Within HSE06, YCN (C2/m) is found to have a calculated minimum direct band gap of 2.265 eV.